Simulation summary

Task: estimate the ωB97M-V/SMD//B3LYP-D4 result for the aqueous oxidation of the Si-H bond of Si-H on the dimer of a nine-atom cage cut from Si(100) and capped with H (a cluster model of silicon) by HO2⁻ (with 3 extra water molecules treated explicitly, 1 mol L⁻¹ etchant, oxidation via a multistep mechanism) (remark: this method missed its lab check; probably too high, as this functional overestimates saddles with a long O-O bond).
Answer: electronic energy of the second transition state relative to the separated reactants (H-O forms, Si-H breaks, O-O breaks and H transfer) 36.1 kJ/mol

Q: What does ωB97M-V/SMD//B3LYP-D4 give for HF2⁻ attack on SiH2(OH)–OSiH3 (molecular model of HSQ) in water with cleavage of the Si–O bond (3 additional explicit water molecules, 1 M etchant, associative mechanism) (remark: this method missed its lab check; no saddle was found, so a constrained structure stands in for it)?
A: The relative electronic energy of transition state 2 (Si-O scission and H transfer, separated reactants as zero) is -18.1 kJ/mol.

Q: What does ωB97M-V/SMD//B3LYP-D4 give for Ge–Si bond oxidation in GeH(GeH3)(SiH3)-SiH3 (SiGe model cluster) by aqueous HO2⁻ (with 3 extra water molecules treated explicitly, 1 mol L⁻¹ etchant, oxidation via a multistep mechanism) (remark: this method missed its lab check; no saddle was found, so a constrained structure stands in for it)?
A: The electronic energy of the germanium–silicon bond cleavage transition state (TS2) referenced to the infinitely separated reactants is -36.8 kJ/mol.

Q: What does ωB97M-V/SMD//B3LYP-D4 give for the oxidative attack of peracetic acid on the Ge–Si bond of Ge(SiH3)F2–SiH3 (a cluster mimicking SiGe) in aqueous medium (with 3 extra water molecules treated explicitly, 1 mol L⁻¹ etchant, oxidation via a multistep mechanism) (remark: this method missed its lab check; no saddle was found, so a constrained structure stands in for it)?
A: The electronic energy of the germanium–silicon bond cleavage transition state (TS2) referenced to the infinitely separated reactants is -2.8 kJ/mol.

Q: What does ωB97M-V/SMD//B3LYP-D4 give for the aqueous cleavage of the Ge-Si bond of Ge(GeH3)(SiH3)(OH)-SiH3 (a cluster model of SiGe) by OH⁻ (3 further explicit waters, etchant at 1 mol/L, associative path) (remark: this method missed its lab check; no saddle was found, so a constrained structure stands in for it)?
A: The electronic energy of the germanium–silicon bond cleavage transition state (TS2) referenced to the infinitely separated reactants is 19.9 kJ/mol.

Task: estimate the ωB97M-V/SMD//B3LYP-D4 result for water attack on cluster-modeled GeS2 (GeH2(OH)-SGeH3) with Ge-S bond rupture in aqueous solution (in neat water with 3 additional explicit waters, associative route) (remark: this method missed its lab check; no saddle was found, so a constrained structure stands in for it).
Answer: electronic energy of the germanium–sulfur bond cleavage transition state (TS2) referenced to the infinitely separated reactants 45.6 kJ/mol

Task: estimate the ωB97M-V/SMD//B3LYP-D4 result for the aqueous oxidation of the Si-H bond of Si(SiH3)3-H (a cluster model of silicon) by H2O2 with NH3 (microsolvated by 3 additional waters, 1 M etchant with its components preassociated, oxidation via a stepwise route) (remark: this method missed its lab check; probably too high, as this functional overestimates saddles with a long O-O bond).
Answer: electronic energy of the second transition state relative to the separated reactants (H-O forms, Si-H breaks and O-O breaks) 74.7 kJ/mol

Task: estimate the ωB97M-V/SMD//B3LYP-D4 result for the aqueous cleavage of the Si-C bond of Si(OH)3-C2H5 (a cluster model of a low-k film, as made or after a plasma) by water (3 further explicit waters, in pure water, dissociative path) (remark: this method missed its lab check; no saddle was found, so a constrained structure stands in for it).
Answer: E_elec of the Si–O bond-forming transition state TS2 relative to the sum of the isolated reactant energies 99.4 kJ/mol

Task: estimate the ωB97M-V/SMD//B3LYP-D4 result for the aqueous cleavage of the Si-Si bond of SiH(SiH3)(OH)-SiH3 (a cluster model of silicon) by F⁻ (3 further explicit waters, etchant at 1 mol/L, associative path) (remark: this method missed its lab check; no saddle was found, so a constrained structure stands in for it).
Answer: electronic energy at the second saddle point (breaking Si···Si bond) with the separated reactants taken as zero -13.5 kJ/mol

Q: What does ωB97M-V/SMD//B3LYP-D4 give for the oxidation of the Si–H bond in Si(OH)2F-H by peracetic acid in aqueous solution (with 3 extra water molecules treated explicitly, 1 mol L⁻¹ etchant, oxidation via a multistep mechanism) (remark: this method missed its lab check; probably too high, as this functional overestimates saddles with a long O-O bond)?
A: The electronic energy of the second transition state relative to the separated reactants (H-O forms, Si-H breaks and O-O breaks) is 30.6 kJ/mol.

Q: What does ωB97M-V/SMD//B3LYP-D4 give for the aqueous cleavage of the Si-Si bond of SiF-Si at a corner of a ten-atom cage cut from silicon and capped with H, as on a (111) face (a cluster model of silicon) by HF (3 additional explicit water molecules, 1 M etchant, associative mechanism) (remark: this method missed its lab check; no saddle was found, so a constrained structure stands in for it)?
A: The electronic energy at the second saddle point (breaking Si···Si bond) with the separated reactants taken as zero is 43.8 kJ/mol.

Task: estimate the ωB97M-V/SMD//B3LYP-D4 result for the aqueous cleavage of the Si-Si bond of SiF-Si across the dimer of a nine-atom cage cut from Si(100) and capped with H (a cluster model of silicon) by F⁻ (3 additional explicit water molecules, 1 M etchant, associative mechanism) (remark: this method missed its lab check; no saddle was found, so a constrained structure stands in for it).
Answer: electronic energy at the second saddle point (breaking Si···Si bond) with the separated reactants taken as zero -33.8 kJ/mol and ΔEel(TS3, Si–O formation) vs. separated reactants -34.5 kJ/mol

Q: What does ωB97M-V/SMD//B3LYP-D4 give for acidic Si–C hydrolysis (cluster: Si(OH)3-CH3, model for: low-k SiCOH, etchant: aq. H3O⁺) (3 additional explicit water molecules, 1 M etchant, dissociative pathway) (remark: this method missed its lab check; no saddle was found, so a constrained structure stands in for it; probably too high, as the hydronium must stay beside the bond)?
A: The E_elec of the Si–O bond-forming transition state TS2 relative to the sum of the isolated reactant energies is 99.2 kJ/mol.

Task: estimate the ωB97M-V/SMD//B3LYP-D4 result for the aqueous oxidation of the Si-C bond of SiF3-CH3 (a cluster model of a low-k organosilicate) by H2O2 with F⁻ (microsolvated by 3 additional waters, 1 M etchant with its components preassociated, oxidation via a stepwise route) (remark: this method missed its lab check; probably too high, as this functional overestimates saddles with a long O-O bond).
Answer: electronic energy of the second transition state relative to the separated reactants (Si-O forms, C-O forms, Si-C breaks, O-O breaks and H transfer) 81.9 kJ/mol

Q: What does ωB97M-V/SMD//B3LYP-D4 give for the reaction of HF with Ge(OH)3–SnH3 (model compound for GeSn) that cleaves the Ge–Sn linkage in aqueous solution (3 additional explicit water molecules, 1 M etchant, associative mechanism) (remark: this method missed its lab check; the vibrations don't confirm a saddle)?
A: The electronic energy of the germanium–tin bond cleavage transition state (TS2) referenced to the infinitely separated reactants is 71.0 kJ/mol.

Q: What does ωB97M-V/SMD//B3LYP-D4 give for Ge–Si bond oxidation in GeH(SiH3)F-SiH3 (SiGe model cluster) by aqueous HO2⁻ (with 3 extra water molecules treated explicitly, 1 mol L⁻¹ etchant, oxidation via a multistep mechanism) (remark: this method missed its lab check; the vibrations don't confirm a saddle)?
A: The electronic energy of the second transition state relative to the separated reactants (Si-O forms and Ge-O breaks) is -44.2 kJ/mol.

Task: estimate the ωB97M-V/SMD//B3LYP-D4 result for the aqueous-phase hydrolysis of the Ge-O linkage by H3O⁺ in the GeH2(SiH3)-OH cluster representing SiGe (3 additional explicit water molecules, 1 M etchant, associative mechanism) (remark: this method missed its lab check; no saddle was found, so a constrained structure stands in for it).
Answer: electronic energy of the germanium–oxygen bond cleavage transition state (TS2) referenced to the infinitely separated reactants -26.9 kJ/mol

Task: estimate the ωB97M-V/SMD//B3LYP-D4 result for aqueous-phase Si-C bond scission by acidic hydrolysis (H3O⁺) in the Si(CH2SiH3)(OH)2-CH2SiH3 cluster model of SiC or SiCO (reactants plus 3 explicit H2O, etchant conc. 1 M, direct non-adduct route) (remark: this method missed its lab check; no saddle was found, so a constrained structure stands in for it; probably too high, as the hydronium must stay beside the bond).
Answer: electronic energy of the second transition state relative to the separated reactants (Si-O forms and Si-C breaks) 104.0 kJ/mol

Q: What does ωB97M-V/SMD//B3LYP-D4 give for the aqueous cleavage of the Si-Sn bond of SiH3-SnH3 (a cluster model of SiGeSn) by HF (3 further explicit waters, etchant at 1 mol/L, associative path) (remark: this method missed its lab check; no saddle was found, so a constrained structure stands in for it)?
A: The electronic energy of the silicon–tin bond cleavage transition state (TS2) referenced to the infinitely separated reactants is 42.2 kJ/mol.

Task: estimate the ωB97M-V/SMD//B3LYP-D4 result for the aqueous cleavage of the Si-Ge bond of Si(GeH3)3-GeH3 (a cluster model of SiGe) by HF (3 further explicit waters, etchant at 1 mol/L, associative path) (remark: this method missed its lab check; no saddle was found, so a constrained structure stands in for it).
Answer: electronic energy of the silicon–germanium bond cleavage transition state (TS2) referenced to the infinitely separated reactants 71.3 kJ/mol

Task: estimate the ωB97M-V/SMD//B3LYP-D4 result for the aqueous cleavage of the Si-Ge bond of SiH2(GeH3)-GeH3 (a cluster model of SiGe) by H2F3⁻ (3 further explicit waters, etchant at 1 mol/L, associative path) (remark: this method missed its lab check; no saddle was found, so a constrained structure stands in for it).
Answer: electronic energy of the silicon–germanium bond cleavage transition state (TS2) referenced to the infinitely separated reactants 34.4 kJ/mol

Task: estimate the ωB97M-V/SMD//B3LYP-D4 result for the aqueous cleavage of the Ge-Si bond of Ge(SiH3)(OH)2-SiH3 (a cluster model of SiGe) by HF2⁻ (1 further explicit water, etchant at 1 mol/L, associative path) (remark: this method missed its lab check; no saddle was found, so a constrained structure stands in for it; with so few waters the separated reactants lie too high, so the etchant seems too reactive).
Answer: electronic energy of the germanium–silicon bond cleavage transition state (TS2) referenced to the infinitely separated reactants 74.6 kJ/mol

Task: estimate the ωB97M-V/SMD//B3LYP-D4 result for the tin-oxo resist model compound Sn(CH3)(OH)2-OSn(OH)2CH3 undergoing Sn–O cleavage by HBr in aqueous medium (reactants plus 3 explicit H2O, preformed etchant complex conc. 1 M, incoming group attaches to the metal first) (remark: this method missed its lab check; no saddle was found, so a constrained structure stands in for it; includes the metal's uptake of water; the metal may hold too few waters; forms with a further bridge, which can be much lower, were left out).
Answer: electronic energy of the tin–oxygen bond cleavage transition state (TS2) referenced to the infinitely separated reactants -81.1 kJ/mol

Q: What does ωB97M-V/SMD//B3LYP-D4 give for the aqueous cleavage of the In-As bond of InCl2(H2O)-AsH2 (a cluster model of InAs) by acid hydrolysis with H3O⁺ (3 further explicit waters, etchant at 1 mol/L, hydrolysis) (remark: this method missed its lab check; the vibrations don't confirm a saddle; includes the metal's uptake of water; the metal may hold too few waters)?
A: The electronic energy of the indium–arsenic bond cleavage transition state (TS2) referenced to the infinitely separated reactants is -30.8 kJ/mol.